Simulation summary

Compound & Case & Method & Remark & Result \\
\hline
hydrogenated amorphous silicon carbide (SiC:H) with 42% H (modelled as Si40C44H60) & reaction Si-Si + H2S → Si-SH + H-Si of one molecule with one Si-Si bond, at one 2.39 Å bond picked for a low product, with the attacked Si bonded to 2 C and 2 Si, and the leaving Si to 1 H, 2 C and 1 Si at angles of 98°, 116° and 116° to the bond, with the molecule beside it, before it reacts & r2SCAN+rVV10 & the glass is a bond-switching model & Bader charge on Si at the site of attack 1.68 e; Bader charge on the leaving Si atom 1.98 e; Bader charge on the S atom of the molecule 0.00 e; q$_{Bader}$(transferred H) -0.03 e \\
amorphous SiO$_{2}$ structure of typical density obtained via bond-switching moves & reaction Si-O + HCl → Si-Cl + H-O of one molecule with one Si-O bond, molecular precursor state at one 122° Si–O–Si bridge selected for a low transition state, bond to be broken 1.62 Å, 4 O on the attacked Si, 2 Si on the leaving O & r2SCAN+rVV10 & the glass is a bond-switching model & Bader charge on Si at the site of attack 3.26 e; Bader charge on the leaving O atom -1.61 e; Bader charge on the Cl atom of the molecule -0.37 e; q$_{Bader}$(transferred H) 0.38 e \\